zinc monoxide in #186, wurtzite, [0001] tension under constant 2 GPa hydrostatic tensile stress, other stress components relaxed, stress and strain relative to the hydrostatic state | r2SCAN | true tensile stress σ at ε = 15%: 24.7 GPa | true tensile stress σ at ε = 15.6%: 24.6 GPa | true tensile stress σ at ε = 16.2%: 24.6 GPa | true tensile stress σ at ε = 17.5%: 11.9 GPa